Calculated properties

SnMg2SiAs4 in I-4, -1% biaxial strain parallel to (100) | mTASK | median photon energy of the optical transitions 5.476 eV
BaAl2ZrO6 in R-3 | r2SCAN | median photon energy of the optical transitions 10.50 eV
ZnMg3CsPAs2 in Pmm2, -1.5% biaxial strain parallel to (010), zero out-of-plane strain | G0W0+BSE | median photon energy of the optical transitions 4.396 eV
CdNa2Br4 in Cmmm, uniaxial strain ∥ [001]: -0.75% | HSE06+BSE | median photon energy of the optical transitions 7.295 eV
GeZrO3 in P4mm | LAK | median photon energy of the optical transitions 6.869 eV
cubic inverse perovskite Ca3GeO, under 2 GPa | r2SCAN-L | median photon energy of the optical transitions 2.211 eV
MgCd2SnO4 in Imm2 | r2SCAN+rVV10 | median photon energy of the optical transitions 4.151 eV
MgCdSe2 in Amm2, +1% biaxial strain in the (100) plane, other dimensions held | SOGGA | median photon energy of the optical transitions 5.276 eV | E_strain 0.552 meV/atom | avg. in-plane stress (+ = tension) 0.472 GPa
Be2SnCdTe4 in C2 | PBEsol | median photon energy of the optical transitions 2.977 eV
CdZnTe2 in P-4m2, +2% uniaxial strain along [110] | HSE06+BSE | median photon energy of the optical transitions 3.952 eV
2H-YCuO2 in P63/mmc, -4.5% biaxial strain in the (0001) plane, other dimensions held | PBEsol | median photon energy of the optical transitions 6.311 eV | E_strain 55.47 meV/atom | avg. in-plane stress (+ = tension) -14.07 GPa
Mg2SeS in Pmc21 | PBEsol | median photon energy of the optical transitions 6.305 eV